Calculated properties

Q: What does r²SCAN+rVV10 give for LaCu2Al4Si [Pmm2]?
A: The shear modulus is 61 GPa and the Young's modulus is 152 GPa.

Task: estimate the r2SCAN meta-GGA result for B2 LiMg.
Answer: volume 20 Å³ per atom